1. Al2Lu (Fd-3m), interstitial O: RPBE + defect scattering theory (remark: not checked against measurements) Δρ0/c in the dilute limit 23.3 μΩ cm per at.%
2. amorphous oxide with a metal composition of In:Ga:Zn = 4:1:1, In atom (bonded to 6 O at 2.11 to 2.46 Å), defect-free, quenched sample 3: r2SCAN with semicore states (remark: such values missed their lab check, which had only other elements; a learned potential made the glass) quadrupole coupling constant C_Q of ¹¹⁵In 275 MHz
3. beta-silicon nitride (P6_3/m), arsenic-for-silicon substitution, charge -1, As relaxed off the site, like an interstitial beside a vacancy, no free-carrier scattering, 1e20 defects/cm³: PBEsol (partly with r2SCAN force constants) + T-matrix and Boltzmann transport (remark: the same calculation in r2SCAN missed its lab check on dopants that give free carriers; the defect's scattering is probably a little low; this method makes the pure crystal's conductivity far too high) avg. phonon-defect relaxation rate 1/τ_def (f = 2 THz) 1.6 ns⁻¹, avg. phonon-defect relaxation rate 1/τ_def (f = 3 THz) 14 ns⁻¹, avg. phonon-defect relaxation rate 1/τ_def (f = 4 THz) 140 ns⁻¹, avg. phonon-defect relaxation rate 1/τ_def (f = 6 THz) 150 ns⁻¹, avg. phonon-defect relaxation rate 1/τ_def (f = 8 THz) 170 ns⁻¹, avg. phonon-defect relaxation rate 1/τ_def (f = 12 THz) 130 ns⁻¹
4. gaseous CF2Cl2, name: dichlorodifluoromethane: ωB97X-D3(BJ) Hirshfeld charge on C 0.17 e, Hirshfeld charge per F atom -0.07 e, Hirshfeld charge per Cl atom -0.01 e
5. β-Ga2O3 (space group C2/m) doped with 1.6×10²¹ cm⁻³ Ta (4.17% substitution on the Ga sublattice), periodic array of neutral dopants, site beside 6 O, at the undoped r2SCAN lattice, no spin-orbit coupling: r²SCAN (remark: not checked against measurements) doping-induced conduction band edge shift ΔEc for the lowest split level (majority spin) -0.016 eV, spectral weight of the lowest sublevel of the split conduction band edge (majority spin) 90 %, doping-induced conduction band edge shift ΔEc for the second split level from the bottom (majority spin) 0.425 eV, spectral weight of the second-lowest level into which the conduction band edge splits (majority spin) 8 %
6. surface dissociation step CH3NCH2* + * → CH2NCH2* + H* on Al/Co-terminated CoAl(110): r2SCAN+rVV10//rev-vdW-DF2 (remark: not checked against measurements; the slab's lower magnetic state isn't used) ΔEr (each adsorbed species calculated separately) 0.00 eV
7. amorphous In-Ga-Zn oxide (In:Ga:Zn = 1:2:1), O atom (bonded to 3 Ga; 3.82 Å from the defect) at interstitial H (charge -1; as H on metal; nearest metals Zn at 1.7 Å, Ga at 1.9 Å, Zn at 2.6 Å, Ga at 2.9 Å and In at 3.0 Å): LAK on r2SCAN geometries (remark: such values missed their lab check; a learned potential made the glass; usually not the lowest form at this charge; includes a lasting rearrangement of the glass) ¹⁷O quadrupolar coupling constant C_Q 5.09 MHz
8. Ge(001)-(2×1) with its surface layer replaced by Si, otherwise H-covered, reaction Cl* + H* → HCl(g) (recombinative desorption) at neighbouring atoms of two dimers in one row (Si-Cl and Si-H), 2.56 nm² cell: r2SCAN+rVV10 (remark: this method missed its lab check on barriers; a state with two lone dangling bonds may have a lower, spin-polarized form; the saddle may be that of another motion) Ea 2.97 eV, reverse barrier from the adsorbed products 0.01 eV, overall kinetic barrier for reaction and desorption (largest cumulative climb between any state and a later one) 3.14 eV
9. amorphous In-Ga-Zn oxide (In:Ga:Zn = 1:1:2), Zn atom (bonded to 4 O; 3.77 Å from the defect) at interstitial H (charge +1; as a hydroxyl; nearest metals Zn at 2.4 Å, Zn at 2.6 Å, Zn at 2.9 Å, In at 2.9 Å and In at 3.4 Å): r²SCAN (remark: such values missed their lab check; a learned potential made the glass) zinc-67 quadrupolar coupling C_Q 21.0 MHz, EFG asymmetry parameter η 0.31
10. (2×2)-O/Ru(0001) (0.25 ML, hcp hollow), C atom (in C8H13Pt; bonded to H, 2 C and Pt; one of 4 alike) of the adsorbed product of the step Pt(MeCp)Me3 → Pt(MeCp)Me2* + Me*, coverage 0.99 per nm²: PBEsol ΔSCF on r2SCAN+rVV10 geometries (remark: its lab check passed, but had no case like this; the product may have lower forms) C 1s core-level binding energy relative to EF (calibrated against one experimental peak) 284.51 eV
11. the reaction SiH2Cl2* → SiH2Cl* + Cl* on W(110): RPBE//rev-vdW-DF2 (remark: it probably has a faster way to split) Ea from the adsorbed reactant 0.04 eV, ETS relative to the gas-phase reactant -1.79 eV
12. amorphous indium-gallium oxide (3:1 In:Ga), In atom (with a share of the trapped electrons; neighbours O at 2.14, 2.18, 2.23 and 2.35 Å; nearest metal Ga at 2.70 Å; 3.79 Å from the defect) at an O vacancy holding one H (charge -1; as H on metal; the missing O was bonded to 1 In and 2 Ga; nearest metals Ga at 1.8 Å, In at 2.0 Å, Ga at 2.7 Å, Ga at 3.0 Å and Ga at 3.5 Å): LAK ΔSCF on r2SCAN geometries (remark: not checked against measurements; a learned potential made the glass; it may ionize in a larger cell; metals trap two of the electrons, and in HSE06 such forms are almost never as stable as charge +1; without the cell's charged background, about 0.2 eV higher per unit of positive charge) ΔBE(In 3d) relative to the In mean in the defect-free film -0.54 eV